A palladium dopant on a tin site (PdSn) in rutile SnO2 (charge -1, spin 1/2, about C2h symmetry, nucleus: Sn with 6 O at 2.05 to 2.09 Å, 3.68 Å from the atom with the most spin, mean of 2 alike) was studied in DD-PBE0 on HSE06 geometries (remark: rough, as it's sensitive to the k-mesh; the isotropic part lacks core polarization), where its a_iso(¹¹⁹Sn) equals -14.0 MHz and its A_dip(¹¹⁹Sn) (A∥ = A_iso + 2A_dip) equals -1.06 MHz.